With r²SCAN+rVV10, we obtain for amorphous Si39La31Zr30 oxide (remark: a learned potential made the glass) an isochoric specific heat capacity from harmonic phonons at 100 K of 0.195 J/g·K, an isochoric specific heat capacity from harmonic phonons at 150 K of 0.288 J/g·K, an isochoric specific heat capacity from harmonic phonons at 200 K of 0.359 J/g·K, an isochoric specific heat capacity from harmonic phonons at 250 K of 0.414 J/g·K, an isochoric specific heat capacity from harmonic phonons at room temperature of 0.456 J/g·K and an isochoric specific heat capacity from harmonic phonons at 400 K of 0.514 J/g·K. Calculations on amorphous lanthanum aluminum zirconium oxide (La0.74Al0.2Zr0.06O1.53) with r²SCAN+rVV10 (remark: a learned potential made the glass) yield a volumetric mass density of 5.82 g cm⁻³.